[r²SCAN+rVV10] Sr5Bi2Te2 in R-3m: formation energy = -1.44 eV per atom
[r2SCAN] Mg2Zn3Sb4O15 in P3c1: calculated band-gap energy = 1.50 eV
[r2SCAN] Ac2NPo in P4/nmm: total magnetic moment per atom = 0.00 Bohr magnetons per atom
[r2SCAN] Ti5MoSb3 in P63/mcm: G = 27 GPa, Young's modulus = 75 GPa
[r2SCAN] SmFe2Si2 in I4/mmm, (001) facet: γ_surf = 1.90 J m-2
[r2SCAN] CaGa2Sb2 in R-3m, (10-17) facet: γ_surf = 0.56 J m-2
[r2SCAN] CaBi4O9 in P2/c: G = 42 GPa, Young's modulus = 108 GPa
[r2SCAN] Ni2Pt7Zn7Ga2 in Cmmm, (331) facet, spin polarization neglected: γ_surf = 1.35 J m-2